Calculated properties

## orthorhombic NbMnAl in Imma
r2SCAN results
theoretical VBM–CBM gap: 0.0 eV

## tetragonal SrIr$_2$Ga$_2$ in P4/nmm
r2SCAN results
minimum Ir–Ga interatomic distance: 2.50 Å
minimum Sr–Ir interatomic distance: 3.28 Å

## euclase (BeAlSiO$_4$(OH))
r2SCAN results
beryllium electric field gradient (V$_{zz}$): -0.174 ×10²¹ V/m²
η of the EFG at Be: 0.20
Be NQCC (absolute value): 0.223 MHz
highest NQR transition frequency for Be: 0.112 MHz
aluminum electric field gradient (V$_{zz}$): 1.24 ×10²¹ V/m²
η of the EFG at Al: 0.62

## monoclinic Tl$_3$CeTe$_3$ in P2$_1$/m
r2SCAN+rVV10 results
per-atom electron population of the occupied Tl(6s) states: 1.8
band center ε_6s − E$_{VBM}$ of occupied Tl states: -5.38 eV
per-atom electron population of the occupied Tl(6p) states: 1.1
per-atom electron population of the occupied Ce(5d) states: 1.8
per-atom electron population of the occupied Ce(4f) states: 1.2
band center ε_4f − E$_{VBM}$ of occupied Ce states: -0.15 eV